Computed values

BrI3O2Ru2 (C2) by vdW-DF-cx (remark: doubtful: it includes the strain energy of another functional's geometry) => E_form -0.73 eV/atom
TiFe2Zn (P4/mmm) by r2SCAN meta-GGA (remark: doubtful) => DOS within ~0.2 eV of EF 0.671 states/eV per atom, Fermi-surface average of vF 2.854 10⁵ m/s, electron spin polarization in an energy window around EF -58.28 %, largest on-site spin moment 2.417 μB
Cl3IO8Rb4 (Imm2), uniaxially strained by +2% along [010] by DFT (PBEsol) (remark: doubtful) => conduction-band effective mass 0.81 m_0
Pt2S2Se4Ti (Cm), applied [100]–[010] shear of +4.5% by r2SCAN+D3(BJ) => total energy per atom referenced to zero strain 6.022 meV/atom, τ 2.042 GPa
Cr2AlC MAX phase (P63/mmc) by r2SCAN meta-GGA => atomic volume 10.9 A^3/atom
BaCu2Ge (P63/mmc) by SevenNet-l3i5 (machine-learned potential) => Hill shear modulus 19.89 GPa, E_VRH 53.14 GPa, c11 116.3 GPa, c12 44.24 GPa, c13 32.14 GPa, c33 63.16 GPa
HfTiIn4Al6 (I-42m) by v2-sregTM => DOS within ~0.4 eV of EF 0.491 states/eV per atom
ordered Zr0.5Ti0.5Si2 (P-1) by r2SCAN meta-GGA => distance from Si to its farthest first-shell neighbor 2.918 Å
BMo2Sn (R3m) by PET-OMat-S (machine-learned potential) => atomic volume 15.2 A^3/atom
FeGeMn (Pmmn), +0.8% equibiaxial strain in (001) by DFT-LDA => total energy per atom referenced to zero strain 1.506 meV/atom, mean in-plane stress σ∥ (positive = tensile) 2.478 GPa
GeMgNa2S4 (I-42m) by PBEsol+D3 => atomic volume 19.6 A^3/atom
C3MoSiTi (P3m1) by HSE06 hybrid DFT => theoretical VBM–CBM gap 0.00 eV
Ba2HfOS3 (Immm) by SevenNet-0+D3(BJ) (machine-learned potential) => B0 76 GPa
Pd3S (Cmcm), -2% equibiaxial strain in (010) by r2SCAN meta-GGA => cell length a 7.211 Å, lattice constant b 5.460 Å, unit-cell edge length c 6.279 Å, ρ 9.440 g/cm3, ⟨dNN⟩ 2.326 Å, distance from palladium to the closest atom in its first coordination shell 2.306 Å [expt.: unstrained Pd3S (Ama2): density 9.57 g/cm³ (single crystal, calculated from measured cell, X-ray)]
MgPd3Y2 (P4/mmm) by PET-OMat-S (machine-learned potential) => E_form -0.82 eV/atom
Cd3S3TeZn (P3m1), uniaxially strained by +2% along [11-20] by DFT (PBEsol) => atomic volume 25.6 A^3/atom
RaCr2Bi2 (I4/mmm), at 1.5 GPa by r2SCAN meta-GGA => cell length a 4.828 Å, unit-cell edge length c 12.54 Å, ρ 8.497 g/cm3, ⟨dNN⟩ 3.015 Å, distance from radium to the closest atom in its first coordination shell 3.807 Å, distance from Ra to its farthest first-shell neighbor 3.957 Å
GeScSi (Cmcm) by r2SCAN meta-GGA => atomic volume 17.6 A^3/atom
GeS4Sc6Sn (C2/m) by AM05 (remark: doubtful: it includes the strain energy of another functional's geometry) => E_form -1.52 eV/atom
Au2GaMg (Fm-3m), +1.6% equibiaxial strain in (001) by r2SCAN+D4 => DOS within ~0.2 eV of EF 0.269 states/eV per atom, Fermi-surface average of vF 11.62 10⁵ m/s
KNbO3 (Amm2) by r2SCAN meta-GGA (remark: doubtful) => direction-averaged hole mass mh (harmonic mean) 1.615 m_0
VAu3 (Pm-3m) by HSE06 hybrid DFT (remark: doubtful) => Hill shear modulus 33.65 GPa, E_VRH 92.92 GPa, ν_VRH 0.381, aggregate compressional wave velocity VP 3.384 km/s, transverse acoustic velocity vT in polycrystalline form 1.486 km/s, Debye temperature from elastic constants 192.4 K
Ag2TiWO6 (R3) by r2SCAN meta-GGA => theoretical VBM–CBM gap 2.37 eV
C4H12Al2B12Cl12 (P21/c) by DD-r2SCANH => theoretical Eg^dir 6.185 eV